InAl7Sb8 (space group Pmn21)
functional: HSE06 with spin-orbit coupling
computed band gap Eg: 1.27 eV

NdSc(BO3)2 (space group R-3)
functional: HSE06
remark: 4f levels left out
computed band gap Eg: 6.46 eV

NiHf15O32 (space group P1)
functional: HSE06
computed band gap Eg: 2.39 eV

LiBiO3 (space group Pccn)
functional: HSE06
computed band gap Eg: 1.60 eV
lab value: band gap = 1.63 eV

Zr4Mn3Fe2Ni2Ru (space group Amm2)
functional: r2SCAN
computed band gap Eg: 0.00 eV

CuSbF6 (space group Fm-3m)
functional: HSE06
computed band gap Eg: 0.48 eV

monoclinic As2Se3
functional: r²SCAN+rVV10
computed band gap Eg: 1.48 eV
lab value: band gap = 2.1 eV (crystalline)

CaMg2AsP (space group P21/m)
functional: r2SCAN
computed band gap Eg: 1.72 eV

CaAg16In15Se16S15At (space group P1)
functional: HSEsol
computed band gap Eg: 1.20 eV

LaBiO2S (space group I4mm)
functional: evGW0
computed band gap Eg: 3.16 eV

GeSi8C9 (space group P3m1)
functional: DD-r²SCANH with spin-orbit coupling
computed band gap Eg: 2.95 eV

β-B2O3 (space group Cmc21)
functional: PBE0
computed band gap Eg: 11.39 eV
lab value: B2O3 (phase not stated): band gap = 9.0 eV